formula  space group  method  directionally averaged hole effective mass (harmonic mean) [m₀]
Ge2Si3  C2/m  LAK  0.190